According to HSE06, the N-decorated V_O near the interface between amorphous Al2O3 and the (-201) face of β-Ga2O3 (1.1 Å into the amorphous Al2O3 from interface 1) (remark: one site in one model; one charge is only metastable; the glass itself may hold the carrier; this method missed its lab check) has a (+3/+2) charge-state transition level above the valence-band edge of β-Ga2O3 of 0.66 eV.
According to TASK, V_O near the a-SiO2/β-Ga2O3(-201) interface (6.1 Å into the β-Ga2O3 from interface 1, at a site bonded to 4 Ga) (remark: one site in one model; a metastable level in HSE06; not converged with the cell's size; the same calculation in HSE06 missed its lab check) has a (+2/+1) charge-state transition level above the valence-band edge of β-Ga2O3 of 3.32 eV.